Computed values

formula; symmetry; method; ρλ figure of merit along the worst transport axis [×10⁻¹⁶ Ω m²]
Sc₂AgGa₃; Fmmm; r²SCAN; 27.7